compound	symmetry	case	functional	result
SrMgZn2F8	Cmmm	+2.4% biaxial strain in the (001) plane	r2SCAN	total energy per atom referenced to zero strain 6.598 meV per atom; ⟨σ_∥⟩ (tension positive) 3.272 GPa
LiO	P-6m2	+4.5% shear strain between [0001] and [11-20]	PET-OMat-S (machine-learned potential)	total energy per atom referenced to zero strain 0.279 meV per atom; shear stress 0.217 GPa
AgAlSe2	P3m1	+0.5% uniaxial strain along [1-100]	r2SCAN	total energy per atom referenced to zero strain 0.121 meV per atom; stress along the uniaxial loading direction (positive for tension) 0.400 GPa
zinc-blende CdS	F-43m	+2.4% uniaxial strain along [111], other dimensions held	PBEsol	total energy per atom referenced to zero strain 4.236 meV per atom; stress along the uniaxial loading direction (positive for tension) 2.275 GPa
Cs2CaI4	I4/mmm	+0.8% biaxial strain in the (001) plane	PBEsol	total energy per atom referenced to zero strain 0.554 meV per atom; ⟨σ_∥⟩ (tension positive) 0.220 GPa
ZnTe	P6_422	+2.25% uniaxial strain along [0001]	PBEsol	total energy per atom referenced to zero strain 2.669 meV per atom; stress along the uniaxial loading direction (positive for tension) 1.531 GPa
Tl3VO4	Imm2	+1.5% uniaxial strain along [100], other dimensions held	r2SCAN	total energy per atom referenced to zero strain 0.877 meV per atom; stress along the uniaxial loading direction (positive for tension) 0.946 GPa
Pb4SnS4Se	R-3m	+2% biaxial strain in the (0001) plane	PBEsol	total energy per atom referenced to zero strain 5.030 meV per atom; ⟨σ_∥⟩ (tension positive) 1.541 GPa
InAl3PAs3	Pmm2	-3% uniaxial strain along [010], other dimensions held	optB88-vdW	total energy per atom referenced to zero strain 8.862 meV per atom; stress along the uniaxial loading direction (positive for tension) -4.023 GPa
MgZn3Se2Te2	P3m1	-3.6% biaxial strain in the (0001) plane	vdW-DF2	total energy per atom referenced to zero strain 20.91 meV per atom; ⟨σ_∥⟩ (tension positive) -3.255 GPa
hexagonal ZnTiO3	-	+2.25% uniaxial strain along [0001], other dimensions held	LDA	total energy per atom referenced to zero strain 4.035 meV per atom; stress along the uniaxial loading direction (positive for tension) 6.074 GPa
Cs2MgH4	I4/mmm	+1.6% uniaxial strain along [100], other dimensions held	PBEsol	total energy per atom referenced to zero strain 0.570 meV per atom; stress along the uniaxial loading direction (positive for tension) 0.600 GPa
Na3TeF	Pm-3m	-0.8% biaxial strain in the (001) plane	LDA	total energy per atom referenced to zero strain 0.628 meV per atom; ⟨σ_∥⟩ (tension positive) -0.673 GPa
Hf2NbC3	P-3m1	-0.8% uniaxial strain along [0001]	MACE-MPA-0 (machine-learned potential)	total energy per atom referenced to zero strain 1.143 meV per atom; stress along the uniaxial loading direction (positive for tension) -3.765 GPa
MgCdSSe	P3m1	-1% biaxial strain in the (0001) plane	PBEsol	total energy per atom referenced to zero strain 1.537 meV per atom; ⟨σ_∥⟩ (tension positive) -0.879 GPa
Mg2Al2S2Se3	P-3m1	-4.5% uniaxial strain along [1-100]	rVV10	total energy per atom referenced to zero strain 12.49 meV per atom; stress along the uniaxial loading direction (positive for tension) -3.847 GPa